Simulation summary

We ran LDA on tetragonal In3Rh (space group P42/mnm, No. 136) and found that its formation energy from the elements is -0.33 eV per atom.